FeZnPO5 (#2), neutral Fe vacancy (VFe) (site 1 of 2), 32-atom cell, from the pure elements; vdW-DF-cx (remark: doubtful: it includes the strain energy of another functional's geometry); defect formation energy 2.99 eV
Ga5AlN4P2 (P3), neutral P vacancy (next to 4 Ga), 36-atom cell, from the pure elements; MACE-MPA-0 (machine-learned potential); defect formation energy 1.67 eV
GaGeSb (#166), neutral interstitial H atom (H(i)), 24-atom cell, from the pure elements; DFT-PBEsol; defect formation energy 0.92 eV
Sn3Pb3Se2Te4 (#8), neutral Pb antisite on the Te site (PbTe) (site 2 of 4), 36-atom cell, from the pure elements; hybrid DFT (HSE06) (remark: doubtful: it includes the strain energy of another functional's geometry); defect formation energy 2.19 eV
Mg3Zn8Ga (Cm), neutral Mg vacancy (next to 3 Ga, 1 Mg and 12 Zn), 36-atom cell, from the pure elements; PET-OMAD-S (machine-learned potential); defect formation energy 1.04 eV
Al5Ga2BAs8 (#42), neutral Al antisite on the As site (AlAs) (site 1 of 4), 32-atom cell, from the pure elements; DFT-PBEsol (remark: doubtful); defect formation energy 2.94 eV
HgCd2SeTe2 (#156), neutral Hg antisite on the Cd site (HgCd) (next to 3 Se and 1 Te), 36-atom cell, from the pure elements; DFT (LDA) (remark: doubtful: it includes the strain energy of another functional's geometry); defect formation energy 0.52 eV
ZnCdSe2 (#5), neutral Zn self-interstitial (Zn(i)), 36-atom cell, from the pure elements; DFT (r2SCAN); defect formation energy 2.41 eV
Zn4CdMgO6 (#143), neutral Cd antisite on the Zn site (CdZn) (site 2 of 2), 36-atom cell, from the pure elements; DFT-PBEsol; defect formation energy 1.30 eV
AgCuFe2O4 (P-6m2), neutral Cu-on-Fe antisite, 32-atom cell, from the pure elements; r²SCAN+rVV10 (remark: doubtful: it includes the strain energy of another functional's geometry); defect formation energy 2.34 eV
Rh6MnNb (#123), neutral Rh antisite on the Mn site (RhMn), 32-atom cell, from the pure elements; SevenNet-0 (machine-learned potential); defect formation energy 0.94 eV
MnAgLi2Cl6 (#1), neutral Cl vacancy (VCl) (site 3 of 6), 30-atom cell, from the pure elements; DFT-PBEsol; defect formation energy 1.43 eV
Ag14PdPt (#38), neutral Pt antisite on the Ag site (PtAg) (site 2 of 7), 32-atom cell, from the pure elements; hybrid DFT (HSE06) (remark: doubtful: it includes the strain energy of another functional's geometry); defect formation energy -0.23 eV
Zn2HgMg2Se5 (#8), neutral Se vacancy (VSe) (next to 3 Hg and 1 Mg), 30-atom cell, from the pure elements; SevenNet-l3i5 (machine-learned potential); defect formation energy 1.64 eV
Mg3Ag12Al (P4/mmm), neutral Al-on-Mg antisite (site 2 of 2), 32-atom cell, from the pure elements; rMS-RPBEl (remark: doubtful: it includes the strain energy of another functional's geometry); defect formation energy 0.32 eV
NiY2Mg (#123), neutral Mg self-interstitial (Mg(i)), 32-atom cell, from the pure elements; PET-OMat-S (machine-learned potential); defect formation energy 1.11 eV